Computed values

Calculations on Li2BaSb2 [#139] with r2SCAN+rVV10 yield a cell volume per atom of 26.8 Å^3/atom.